Calculated properties

According to DFT (r2SCAN), an O atom (bonded to 4 Zn; 3.15 Å from the defect) at interstitial H (charge +1; as a hydroxyl; nearest metals Ga at 2.2 Å, Zn at 2.3 Å, Zn at 2.4 Å, In at 3.1 Å and Ga at 3.1 Å) in low-density a-InGaZnO4 (ρ = 4.75 g/cm³) (remark: not checked against measurements; a learned potential made the glass; includes a lasting rearrangement of the glass; without the cell's charged background, about 0.2 eV higher per unit of positive charge; with the core hole its sign may differ) has an initial-state chemical shift of the O 1s binding energy from its mean in the defect-free film of 0.10 eV and an initial-state O 1s core-level shift (CLS) from the same atom's binding energy in the pristine structure of 0.15 eV.